DFT results

With r2SCAN + SOC, we obtain for holes in the valence band of YAgC$_{2}$O$_{6}$ (C2/c, #15) (remark: The holes are so heavy that they may hop rather than move in bands, which the calculation assumes) a Seebeck coefficient S at room temperature and doping concentration 1e+18 cm⁻³ of 805 uV/K, a Seebeck coefficient S at room temperature and doping concentration 1e+19 cm⁻³ of 606 uV/K, a Seebeck coefficient S at room temperature and doping concentration 1e+20 cm⁻³ of 408 uV/K and a Seebeck coefficient S at room temperature and doping concentration 1e+21 cm⁻³ of 208 uV/K.